Calculated properties

ordered K$_{0.625}$Na$_{0.25}$Li$_{0.125}$Si (No. 61) by Boltzmann equation in r2SCAN -> wave-like tunneling fraction of the lattice thermal conductivity at 300 K from the Boltzmann transport equation with r2SCAN 66.00 %, ratio of maximum to minimum directional lattice thermal conductivity at 300 K from the Boltzmann transport equation with the r2SCAN functional 1.26, lattice thermal conductivity along the least conductive direction at 300 K (BTE, r2SCAN) 0.39 W/(m K), mean relative phonon linewidth at 300 K (BTE, r2SCAN) 6.40 %, Tr(κ$_{L}$)/3 (r2SCAN, T = 300 K) 0.44 W/(m K)
Al$_{3}$Hf$_{2}$ (No. 43) by r2SCAN -> E$_{form}$ -0.48 eV atom⁻¹
PtNiFe (No. 44) by r2SCAN -> compression modulus 216 GPa
MgAl4 (P-3m1), spin-orbit: if heavy by isotropic Eliashberg theory in r2SCAN -> superconducting critical temperature T$_{c}$ from the isotropic Eliashberg equations 0.8 K
NiB$_{12}$ (No. 166) by r2SCAN -> ρ 3.37 g cm⁻³, energy above the lowest-energy combination of other phases 141 meV per atom, cohesion energy 5.97 eV atom⁻¹ [experimental value: NiB12 (phase not stated): density = 3.107 g/cm³ (X-ray)]
InRbTe$_{2}$ (No. 140) by HSE06 -> computed smallest direct gap 2.17 eV
LaOF (F-43m) by r2SCAN -> ρ 6.09 g cm⁻³, cohesion energy 6.66 eV atom⁻¹ [experimental value: LaOF (phase not stated): density = 6.02 g/cm³]
Na7Sr8Mg9 (P-3m1) by r2SCAN -> average volume per atom 37.4 Å^3/atom